Formula & Symmetry & Functional & Remark & Result \\
\hline
CrY$_2$O$_6$ & C2/c, monoclinic & DFT-r2SCAN & - & elastic constant (C11) 159 GPa; elastic constant (C12) 115 GPa; elastic constant (C13) 94.9 GPa; elastic constant (C22) 201 GPa; elastic constant (C23) 87.3 GPa; elastic constant (C33) 188 GPa \\
Gd5O4(SeO3)2Br3 & C2/m & DFT-r2SCAN & - & elastic constant (C44) 17.2 GPa; elastic constant (C55) 17.7 GPa; elastic constant (C66) 46.4 GPa; elastic constant (C15) -10.2 GPa; elastic constant (C25) -10.0 GPa; elastic constant (C35) -16.5 GPa \\
ZrRhSi & Pnma & DFT-r2SCAN & - & elastic constant (C44) 118 GPa; elastic constant (C55) 112 GPa; elastic constant (C66) 122 GPa \\
HgMgSe$_2$ & C2/m, monoclinic & r²SCAN+rVV10 & - & elastic constant (C46) 1.7 GPa \\
Sn$_3$Ba$_9$N$_2$ & P$\bar{3}$m1, trigonal & DFT-r2SCAN & - & elastic constant (C11) 51.1 GPa; elastic constant (C12) 13.9 GPa; elastic constant (C13) 11.2 GPa; elastic constant (C33) 53.0 GPa; elastic constant (C44) 17.0 GPa; elastic constant (C14) -1.4 GPa \\
Ca$_2$Fe$_3$SbP$_6$O$_{24}$ & R3, rhombohedral & r²SCAN+U & - & elastic constant (C15) 1.8 GPa \\
K$_2$PtN$_4$O$_8$Cl$_2$ & P2$_1$/c, monoclinic & DFT-r2SCAN & - & elastic constant (C11) 45.2 GPa; elastic constant (C12) 3.7 GPa; elastic constant (C13) 12.8 GPa; elastic constant (C22) 21.2 GPa; elastic constant (C23) 8.6 GPa; elastic constant (C33) 36.9 GPa \\
C8H20AlNO & P-1 & r²SCAN+rVV10 & - & elastic constant (C11) 20.9 GPa; elastic constant (C12) 3.5 GPa; elastic constant (C13) 6.8 GPa; elastic constant (C22) 19.4 GPa; elastic constant (C23) 7.7 GPa; elastic constant (C33) 22.1 GPa \\
Al$_2$Zn$_2$Cu$_5$ & C2/m, monoclinic & DFT-r2SCAN & - & elastic constant (C11) 195 GPa; elastic constant (C12) 139 GPa; elastic constant (C13) 74.7 GPa; elastic constant (C22) 146 GPa; elastic constant (C23) 136 GPa; elastic constant (C33) 205 GPa \\
ThSrCs$_2$Se$_4$ & P2/m, monoclinic & r²SCAN+rVV10 & - & elastic constant (C46) 7.9 GPa \\
A-site-ordered perovskite YCu3Mn4O12 & Im-3 & r²SCAN+U & - & elastic constant (C11) 356 GPa; elastic constant (C12) 152 GPa; elastic constant (C44) 112 GPa \\
VPdPtAu & P4mm & DFT-r2SCAN & - & elastic constant (C11) 307 GPa; elastic constant (C12) 107 GPa; elastic constant (C13) 137 GPa; elastic constant (C33) 232 GPa; elastic constant (C44) 58.4 GPa; elastic constant (C66) 35.3 GPa \\
α-LiSiON & - & DFT-r2SCAN & - & elastic constant (C44) 75.8 GPa; elastic constant (C55) 115 GPa; elastic constant (C66) 73.3 GPa \\
La2PtGa2 & C2/m & DFT-r2SCAN & - & elastic constant (C44) 26.3 GPa; elastic constant (C55) 31.8 GPa; elastic constant (C66) 16.3 GPa; elastic constant (C15) 7.1 GPa; elastic constant (C25) 6.7 GPa; elastic constant (C35) 8.8 GPa \\
PtCaBaSi$_3$ & Fmmm, orthorhombic & DFT-r2SCAN & - & elastic constant (C11) 175 GPa; elastic constant (C12) 31.4 GPa; elastic constant (C13) 56.0 GPa; elastic constant (C22) 105 GPa; elastic constant (C23) 31.2 GPa; elastic constant (C33) 156 GPa \\
Zr6CoIn2 & P-62m & DFT-r2SCAN & - & elastic constant (C11) 172 GPa; elastic constant (C12) 75.8 GPa; elastic constant (C13) 69.4 GPa; elastic constant (C33) 173 GPa; elastic constant (C44) 54.5 GPa \\
AgCu$_2$GeSe$_4$ & I$\bar{4}$2m & DFT-r2SCAN & - & elastic constant (C11) 81.2 GPa; elastic constant (C12) 61.0 GPa; elastic constant (C13) 57.3 GPa; elastic constant (C33) 77.3 GPa; elastic constant (C44) 24.2 GPa; elastic constant (C66) 31.2 GPa \\
KNiSe$_2$O$_8$ & P$\bar{1}$, triclinic & r²SCAN+U & - & elastic constant (C11) 90.1 GPa; elastic constant (C12) 31.2 GPa; elastic constant (C13) 17.9 GPa; elastic constant (C22) 99.4 GPa; elastic constant (C23) 19.4 GPa; elastic constant (C33) 43.5 GPa \\
NH$_4$N$_5$ & Pcca, orthorhombic & r²SCAN+rVV10 & - & elastic constant (C11) 50.6 GPa; elastic constant (C12) 19.9 GPa; elastic constant (C13) 30.8 GPa; elastic constant (C22) 19.7 GPa; elastic constant (C23) 11.9 GPa; elastic constant (C33) 70.1 GPa \\
ScCoZn & Imma & DFT-r2SCAN & - & elastic constant (C44) 64.8 GPa; elastic constant (C55) 54.1 GPa; elastic constant (C66) 46.3 GPa \\
Sn4GeS6 & Cc & r²SCAN+rVV10 & elastically unstable & elastic constant (C46) 7.4 GPa \\
C6H7O2P & Pna21 & r²SCAN+rVV10 & - & elastic constant (C11) 15.0 GPa; elastic constant (C12) 11.7 GPa; elastic constant (C13) 9.3 GPa; elastic constant (C22) 16.7 GPa; elastic constant (C23) 2.8 GPa; elastic constant (C33) 30.9 GPa \\
Ga$_3$ZnPt$_4$Sr$_2$ & P$\bar{4}$m2, tetragonal & DFT-r2SCAN & elastically unstable & elastic constant (C11) 136 GPa; elastic constant (C12) 58.9 GPa; elastic constant (C13) 107 GPa; elastic constant (C33) 132 GPa; elastic constant (C44) 36.4 GPa; elastic constant (C66) -14.1 GPa \\
La3SnO6 & R-3 & DFT-r2SCAN & - & elastic constant (C11) 172 GPa; elastic constant (C12) 79.2 GPa; elastic constant (C13) 97.7 GPa; elastic constant (C33) 152 GPa; elastic constant (C44) 37.8 GPa; elastic constant (C14) -4.9 GPa \\